rev-vdW-DF2 run on orthorhombic HfO3 [Cmcm] finished: median energy of optical transitions = 9.117 eV
r2SCAN meta-GGA run on cubic SiC2N4 [Pn-3m] finished: median energy of optical transitions = 6.721 eV